At the DFT-PBEsol level, Se substituting for Br in Sr3AsClBr2 in P4/mmm (1 in 8) shows a substitutional energy of 1.76 eV.

According to hybrid DFT (HSE06), a substitutional S impurity at the F site in CsSrF3 (cesium strontium trifluoride) in Pm-3m (1 of 21 replaced) has a substitutional energy of 5.36 eV.